formula	symmetry	system	functional	remark	result	experimental value
SnIr2O6	C2/m	no spin	r2SCAN+rVV10	-	formation energy per atom -1.1 eV/atom	-
cubic V16Fe32Al15Si	Im-3m	-	r2SCAN	-	shear modulus μ 164 GPa; modulus of elasticity in tension 401 GPa	-
triclinic Sb2B4O8(C2O4)	P-1	-	r2SCAN+rVV10	-	volume 12 Å³/atom	-
triclinic CrRuO5	P-1	-	r2SCAN+rVV10	-	formation energy per atom -1.4 eV/atom	-
rhombohedral BiInSe2	R-3m	start: HSE06	G0W0 from HSE06 with spin-orbit coupling	-	classification margin from one-shot GW 0.65 eV; E_inv (G0W0, negative for inverted bands) 0.65 eV	-
rhombohedral Fe2F7	R-3	-	r2SCAN+U	-	volume 13 Å³/atom	-
GaCrGeS5	Pnma	-	r2SCAN+rVV10	-	formation energy per atom -0.7 eV/atom	-
rhombohedral InGaSeS	R3m	-	r2SCAN+rVV10	-	volume 25 Å³/atom	-
Rh2ZrS5	C2/m	-	r2SCAN+rVV10	-	volume 19 Å³/atom	-
FeGaO3	Cm	-	r2SCAN+U	-	ρ_calc 5.32 g cm⁻³	FeGaO3 (Pna21): density = 5330 kg/m³
Cu4Si3	R-3m	-	r2SCAN	-	formation energy per atom 0.0 eV/atom	-
monoclinic Ho2Mn2Fe2Si2CN	C2/m	double counting: fixed, kelvin: 600	PBEsol+DMFT at 600 K with a fixed double counting	4f levels left out	share of the density of states projected onto magnetic ions at the poorer gap edge in dynamical mean-field theory (0 if there is no gap or a wide band sets it) 0.00 %	-